According to r2SCAN+rVV10, a KNbO3(001) thin-film capacitor (polar tetragonal P4mm phase) with TiN(001) electrodes at zero bias (short circuit) (17 cation planes thick, ending in KO, rock-salt TiN strained to fit the film, abrupt single-domain model, polarity named as it started, planes counted from the interface that the polarization points away from) (remark: not checked against measurements; the electrode is strained by up to 6.0%; the film lost most of its polarization as it relaxed) has a polar cation–anion offset (out of plane, cation plane no. 1) of 0.38 angstrom, a polar cation–anion offset (out of plane, cation plane no. 2) of 0.19 angstrom, a polar cation–anion offset (out of plane, cation plane no. 3) of 0.13 angstrom, a polar cation–anion offset (out of plane, cation plane no. 4) of 0.17 angstrom, a polar cation–anion offset (out of plane, cation plane no. 5) of 0.10 angstrom and a polar cation–anion offset (out of plane, cation plane no. 6) of 0.14 angstrom.
According to rev-vdW-DF2, CH3C(CH3)N adsorbed on Al-terminated Al3Ta(110) (remark: this method missed its lab check) has a ΔEf (vs. CH4(g), NH3(g), H2(g)) of 1.63 eV.
At the ωB97M-V//ωB97X-D3(BJ) level, the unimolecular decomposition MoOBr3⁻ → Br + MoOBr2⁻ in vacuum (remark: not checked against measurements) shows an energy of dissociation at 0 K of 3.61 eV.
According to detailed balance with unit sticking on optB88-vdW//rev-vdW-DF2, the CH3C(CH3)O/Rh(111) adsorption system (remark: the same calculation in rev-vdW-DF2 missed its lab check on binding energies) has a base-10 logarithm of the desorption rate constant in s⁻¹ at 200 °C of 8.9, a base-10 logarithm of the desorption rate constant in s⁻¹ at 300 °C of 10.6 and a base-10 logarithm of the desorption rate constant in s⁻¹ at 400 °C of 11.7.
According to r2SCAN-D4//PBE0-D3(BJ), gaseous NiCl2(NCMe) (NCMe: acetonitrile) has an energy of the broken-symmetry singlet relative to the triplet of 45.4 kJ mol⁻¹.
According to r2SCAN + spin-orbit coupling, CrB-type ZrAl (r2SCAN structure, axes a < c < b) has a (ρ₀λ)_a, constant mean free path of 7.30 ×10⁻¹⁶ Ω m², a (ρ₀λ)_b, constant mean free path of 22.3 ×10⁻¹⁶ Ω m², a ρ₀λ product along c (constant mean free path approximation) of 21.0 ×10⁻¹⁶ Ω m² and a ρλ product (constant mean free path, from the direction-averaged conductivity) of 13.1 ×10⁻¹⁶ Ω m².
At the DFT (PBEsol) level, a single vacancy at the (210) surface of face-centered cubic aluminum (ideal cut) (remark: the same calculation in r2SCAN missed its lab check on pure metals' adatoms; this ideal face wouldn't be stable in equilibrium) shows an energy barrier to migration parallel to [001] of 0.59 eV and an activation energy for migration across [001] of 0.68 eV.
According to r2SCAN+rVV10, a fully strained (unrelaxed in-plane) epitaxial Co layer on Al(111) has an equibiaxial mismatch strain εxx = εyy relative to the film's own hcp (0001) (tensile > 0) of 14.5 %.
At the r2SCAN+rVV10 level, the reaction OctSH → C8H17S* + H* (by S-H scission; OctSH = 1-octanethiol) on bare W(110) (1.48 nm² cell) (remark: crowded by its periodic images) shows a dTS(S–H) of the bond cleaved in the reaction of 1.43 angstrom, a lower bound on ν_imag of the transition state of 34 cm^-1 and a ZPE(TS) − ZPE(separated reactants) of -0.06 eV.
According to r2SCAN-D4//rev-vdW-DF2, solid Fe(C5Me5)2 (molecular crystal, space group Cmce, 2 formula units per primitive cell) (remark: the same calculation in rev-vdW-DF2 missed its lab check on differences between like compounds) has a ΔE_sub (static, no vibrations) of 100.4 kJ mol⁻¹, a ΔH_sub(298 K) of 96.5 kJ mol⁻¹ and a static sublimation energy (D4 dispersion term only) of 70.4 kJ mol⁻¹.
At the r2SCAN+rVV10 level, the reaction Zr* + 4 F* + 2 H(Me2amd)(g) → Zr vacancy + ZrF2(Me2amd)2(g) + 2 HF(g) (Me2amd = N,N'-dimethylacetamidinate) at a top Zr atom (originally bonded to already come out onto the surface, 6.4 Å from its site, and has 6 F) on fluorinated monoclinic ZrO2(-111), with 18.0 F per nm² (in a rebuilt form of the surface, 1.33 nm² cell) (remark: this method missed its lab check on which materials etch; the surface has many rebuilt forms, and lower ones may exist; the surface is metastable, as it has a lower form) shows an energy change of the overall reaction per etched atom of 3.36 eV.
At the r2SCAN ΔSCF on HSE06 geometries level, an O atom (bonded to 1 Si at 1.62 Å and 2 Zr at 2.20 to 2.28 Å; at the interface) in a stack of monoclinic ZrO2(001) on amorphous SiO2 (remark: atoms' shifts narrowly missed their lab check; one small model of the interface) shows an EB(O 1s) − mean EB(O 1s, monoclinic ZrO2 interior) of 0.81 eV.
At the DD-PBE0 level, H_i in amorphous Ga2O3 (180-atom sample no. 5, Fermi level at the conduction band minimum, against ½H2) (remark: a learned potential made the glass; not checked against measurements; includes a lasting rearrangement of the glass) shows a formation energy of the charge -1 defect at its most stable site as an OH group with two electrons trapped alongside of -1.16 eV.
According to ωB97M(2)//PBE0-D3(BJ), the gas-phase reaction B(NEtMe)3 + NH3 → B(NH2)(NEtMe)2 + HNEtMe (remark: not checked against measurements) has a ΔH(298 K) of reaction of 1.1 kJ mol⁻¹.
At the r2SCAN on r2SCAN+rVV10 geometries level, an N atom (in C7H11NZr; bonded to 2 C and Zr; accepting an H bond from O) of the adsorbed product of the step O-Zr(C5H5)(NMe2)2* + H → O-Zr(C5H5)(NMe2)* + HNMe2 (earlier: ZrCp(NMe2)3 binds at O-H and loses NMe2 as HNMe2) on α-cristobalite SiO2(101) with 4.9 Q³ silanols/nm² (coverage 0.61 per nm²) (remark: the product may have lower forms) shows a ground-state QTAIM charge of N of -1.27 e, a Q_Bader of N (final state, incl. core-hole charge) of -1.21 e and a screening electrons gained by the adsorbate with the core hole (Bader count, which overstates charge transfer) of 0.17.
At the r2SCAN molecular dynamics level, one impact of a neutral 5 eV H atom on bare Mo(110) (incident along the normal, on a line that passes 0.87 Å from Mo at the top and 0.84 Å from Mo 2.1 Å below the top, slab at 0 K, at the moment of the greatest force on the projectile) (remark: one trajectory, not a mean; leaves out the loss to the electrons, which may be larger) shows a force F exerted on the projectile of 19.0 eV/Å, a projectile distance to the closest molybdenum atom of 1.22 angstrom and a height of the topmost host atom minus that of the projectile of -0.75 angstrom.
At the r2SCAN ΔSCF on r2SCAN+rVV10 geometries level, a surface Si atom (bonded to 3 Si, and to Ir of the adsorbate; 0.2 Å above the adsorbate-free surface's top heavy atom) beside the adsorbed product of the step Si-H* + Ir(acac)3 → Si-Ir(acac)2* + Hacac on H–Si(100)(2×1) with one Si–H bond per dimer atom (coverage 0.85 per nm²) (remark: its lab check passed, but had no case like this; the product may have lower forms) shows a Si 2p3/2 binding energy (referenced to the vacuum level of the adsorbate-free surface, calibrated to one measured line) of 104.28 eV, a Si 2p3/2 binding energy shift relative to the substrate peak of 0.43 eV, a Si 2p3/2 CLS in the initial-state approximation, relative to the substrate peak of 0.37 eV and a final-state contribution to the Si 2p3/2 core-level shift relative to the substrate peak of 0.06 eV.
According to r2SCAN+rVV10, the removal of one surface atom as ZrCl4(g) on HCl-dosed m-ZrO2(-111), initially clean, at an uptake of 6.8 HCl nm⁻² (1.33 nm² cell) (remark: not checked against measurements; a rebuilt layer, which a real surface needn't reach; an upper bound) has a ΔE_removal at the most favorable site found, with any ligands drawn from the surface of 5.18 eV.
At the r2SCAN+rVV10 level, the reaction Si-H* + AlMe3 → Si-AlMe2* + CH4 (ligand exchange on a hydrogen-ended surface) on dimerized Si0.5Ge0.5(100)-2×1 with one H adsorbed at each end of every dimer (1.22 nm² cell) (remark: one random arrangement of the alloy) shows a R(H-C) in the transition-state geometry, new bond of 1.54 angstrom, a R(Al-Si) in the transition-state geometry, new bond of 2.66 angstrom, a d(Si–H) at the TS (bond cleaved) of 1.86 angstrom, a d(Al–C) at the TS (bond cleaved) of 2.12 angstrom and a lower bound on the magnitude of the imaginary frequency at the transition state of 1110 cm^-1.
At the RPBE//rev-vdW-DF2 level, NH2 adsorbed on Ru(0001) precovered with 1.3 chd per nm² (1.59 nm² cell, chd: 1,3-cyclohexadiene) (remark: the same calculation in rev-vdW-DF2 missed its lab check on clean surfaces; the search may have missed a lower arrangement of the layer; the clean surface's cell may differ in width) shows an E_ads − E_ads(clean surface), positive if weaker of 0.13 eV.
At the B2GP-PLYP-D3(BJ)//ωB97X-D3(BJ) level, the gas-phase dissociative electron attachment e⁻ + iPrCpH → iPrCp + H⁻ (parent molecule: 1-isopropylcyclopentadiene) (remark: not checked against measurements) shows a thermodynamic threshold energy at 0 K of 2.85 eV.
At the B3LYP-D4/C-PCM with no outer waters level, the neutral complex [Ta(O2)(OH)3(H2O)2] in water (distorted pentagonal bipyramidal, singlet, ligand bound by 2 O; ligand, in any protonation state: peroxide) shows a shortest Ta–O bond distance to the ligand of 1.975 angstrom, a longest bond length from Ta to the ligand's O of 1.988 Å, a minimum Ta–OH bond distance of 1.953 angstrom, a greatest tantalum–oxygen distance to coordinated OH⁻ of 1.986 angstrom and a Ta–OH2 bond length of 2.304 angstrom.
According to RPBE ΔSCF on r2SCAN+rVV10 geometries, a C atom (bonded to 3 H and C; 3.7 Å above the adsorbate-free surface's top heavy atom) of intact adsorbed Ru(EtCp)2 on Ir(111) with a quarter monolayer of O adsorbed at fcc hollows in a (2×2) pattern (coverage 0.98 per nm²) (remark: not checked against measurements; partly dissociated, with a bond stretched by over 18%; the hole is probably overscreened in this small cell) has a core-level C 1s binding-energy shift (relative to C bonded to 3 H and C in gaseous Ru(EtCp)2, after adding the adsorbate-free surface's work function) of 0.74 eV.
At the r2SCAN+rVV10 level, the band of the Si-O stretch of O bonded to two Al and Si (mixed with the skeletal bend at Si bonded to three C and O; one mode per cell) at the reacting site after the step O-H* + SiMe3(NMe2) → O-SiMe3* + HNMe2 on hydroxylated α-Al2O3(0001), with 15.3 bridging OH per nm² (1.4 nm² cell) (remark: such values missed their lab check in r2SCAN+rVV10; the product may have lower forms) shows a harmonic frequency ω of 914 cm^-1 and a harmonic frequency with H replaced by D of 888 cm^-1.
According to RPBE, F at the Ru(0001)/TiN(111) coincidence interface with Ti-terminated TiN (one solute atom per 1.01 nm², matched at 16:13 surface cells, rotated by 13.9°, TiN strained by 0.3% and 0.3%) (remark: not checked against measurements; an idealized interface, with no sites tried inside the TiN) has a solute binding energy at the most stable site relative to a substitutional site in bulk Ru, negative if bound of -3.23 eV.
According to TASK on r2SCAN+rVV10 geometries, a P4mm BaTiO3(001) slab between two RuO2-terminated SrRuO3(001) electrodes held at the same potential (17 cation planes thick, ending in BaO, at -2% biaxial strain, cubic perovskite SrRuO3 strained to fit the film, abrupt single-domain model) (remark: the same calculation in HSE06 missed its lab check; sensitive to spin; carriers spilled into the film in r2SCAN+rVV10, so barriers and fields reflect a pinned band edge, not the interface) has an electron barrier height for polarization directed away from the interface of 1.53 eV, an electron barrier Φe at the interface with positive bound polarization charge of 0.09 eV, a hole Schottky barrier height with polarization pointing away from the interface of 1.13 eV and a p-type Schottky barrier with polarisation pointing towards the interface of 2.58 eV.
At the rev-vdW-DF2 level, δ-Ni2Si(100) (axes b < a < c), Ni-terminated: cyclo[CH(SiCl)CHCHCHCH]* → cyclo[CH(Si)CHCHCHCH]* + Cl* (remark: not checked against measurements) shows a reaction energy with each species adsorbed separately of -0.34 eV.
At the BEEF-vdW on rescaled rev-vdW-DF2 geometries level, atomic H on the Si-terminated MnP-type RhSi(011) surface (axes b < a < c, 1.3 H atoms/nm², most stable site) (remark: the same calculation in rev-vdW-DF2 missed its lab check on pure metals) shows an Ead of H with μ_H = ½ E(H2) (gas-phase molecule, Ead < 0 exothermic) of -0.05 eV.
According to transition-state theory on HSE06-D3(BJ)//r2SCAN+rVV10, the reaction O-H* + HfCp(NMe2)3 → O-Hf(C5H5)(NMe2)2* + HNMe2 (HfCp(NMe2)3 = (cyclopentadienyl)tris(dimethylamido)hafnium) at a full inhibitor layer of trimethoxy(propyl)silane (bound by Si(nPr)(OMe)3 + H* → SiC5H13O2* + CH4O; 2.5 per nm²), less one molecule per cell, on a-HfO2 (6.7 OH/nm²) (1.19 nm² cell, gas at 10 Pa) (remark: not checked against measurements; one patch of a glass that a learned potential made; with estimated vibrations) has a log10(net TOF / s⁻¹) at 150 °C, without competing reactions of -12.0, a log10(net TOF / s⁻¹) at 250 °C, without competing reactions of -10.8 and a log10(net TOF / s⁻¹) at 350 °C, without competing reactions of -9.9.
At the binary-encounter-Bethe (BEB) theory on Hartree-Fock orbitals with an ωB97M-V threshold level, gaseous WH2Cl2 (name: dichlorodihydridotungsten) (remark: not checked against measurements; Hartree-Fock's electronic state may differ from DFT's) shows a peak value of the total electron ionisation cross-section Q_ion of 11.4 Å² and an electron impact energy at maximum σ_ion of 71 eV.
At the ωB97M-V//ωB97X-D3(BJ) level, gaseous SnH(NMe3) (name: hydrido(trimethylamine)tin) (remark: not checked against measurements) shows an adiabatic IE of 5.82 eV.
According to hybrid DFT (HSE06), A15 Nb3Ga (Pm-3n) (r2SCAN structure) (remark: the lattice has imaginary phonons at 295 K in one or more functionals) has a mean Fermi velocity vF of 3.92 ×10⁵ m/s.